Simulation summary

crystal; case; functional; remark; bond length Cu-O [Å]; bond length Cu-N (to the adsorbate) [Å]
pristine Cu2O (111) facet; "surface Cu atom (bonded to O, and to N of the adsorbate; 0.3 Å below the adsorbate-free surface's top heavy atom) beside intact adsorbed SiMe3(NMe2), θ = 0.81 nm⁻²"; r²SCAN+rVV10; "another termination may be more stable; the surface is metastable, as it has a lower form"; 1.88; 1.97